r2SCAN+rVV10 predicts that adsorption system of CH₄ on hydroxylated Y₂O₃(111) (bixbyite), 3.1 bridging OH nm^-2 (not dissociated, surface concentration 0.52E14 cm-2) has a shortest nonbonded H···Y distance between adsorbate H and surface Y of 3.07 Å and a maximum change in C–H bond length upon adsorption of 0.006 Å.